First-principles data

## La$_{5}$Y$_{3}$S$_{8}$ in R-3m
DFT (PBEsol) results
bulk modulus B$_{0}$: 94 GPa